First-principles data

| crystal | space group | case | theory | Einstein frequency along the stiffest axis (all other atoms fixed) [cm-1] |
|---|---|---|---|---|
| quartz (SiO2) | P3221 | aluminum-fluorine pair (AlSi–FO), charge 0, C1 symmetry, atom: the defect's Al, with 3 O and 1 F as neighbours | RPBE at r2SCAN's lattice | 632 |